crystal & space group & case & measured & functional & remark & result \\
\hline
zinc chromite & I4_1/amd & - & - & revPBE & - & calculated smallest valence-to-conduction band gap at the same k-point 1.348 eV \\
TiTaAl2 & I4/mmm & - & - & DFT (PBEsol) & - & electronic DOS in a window of about ±0.2 eV centered on the Fermi energy 0.613 states/eV per atom; mean magnitude of the group velocity on the Fermi surface 4.355 10⁵ m/s \\
Pd7Ga3 & C2/m & under biaxial strain of -3% in the (001) plane, other dimensions fixed & - & r2SCAN meta-GGA & doubtful: the average over energy may be far from the value at the Fermi level itself, and can even change the other way & electronic DOS in a window of about ±0.2 eV centered on the Fermi energy 0.258 states/eV per atom \\
manganese dioxide & Fm-3m & - & MnO2 (TiO2 type): formation enthalpy -1.8 eV/atom & r2SCAN meta-GGA & doubtful: it includes the strain energy of another functional's geometry & ΔHf -1.45 eV per atom \\
Si3Ge5 & P3m1 & - & - & DFT (PBEsol) & - & atomic volume 21.6 Å3/atom \\
LiSbSe2 & Pmmm & - & - & r2SCAN+rVV10 & doubtful: it includes the strain energy of another functional's geometry & total energy with respect to the I41/amd-ordered phase 48.93 meV atom⁻¹ \\
Er3Ni2ZnB & Fd-3m & - & - & DFT (PBE) & - & cell length a 12.72 Å \\
Sc3InAl2N6 & Cm & +1.5% equibiaxial strain in (001) & - & DFT (PBE) & doubtful & conduction-band effective mass 0.50 mₑ \\